Simulation summary

Crystal & Case & Method & Remark & Result \\
\hline
Si0.5Ge0.5(100)-(2×1):H (one H per dimer atom) & etch step (*Ge)2(*SiH)Ge• + HBr(g) → (*Ge)2(*SiH)GeBr + H(g) (the dangling bond taking Br from HBr), 1.22 nm² cell & r²SCAN+rVV10 & one random arrangement of the alloy & length of the new Ge-Br bond in the product 2.35 Å \\
a-InGaO (In:Ga = 1:2) & In atom (bonded to 5 O; 2.94 Å from the defect) at an O vacancy (charge +2; the missing O was bonded to 2 In and 1 Ga; nearest metals In at 2.1 Å, Ga at 2.2 Å, In at 2.5 Å, In at 2.9 Å and In at 3.1 Å) & LAK on r²SCAN geometries & such values missed their lab check, which had only other elements; a learned potential made the glass; includes a lasting rearrangement of the glass & quadrupole coupling C_Q of ¹¹⁵In 140 MHz \\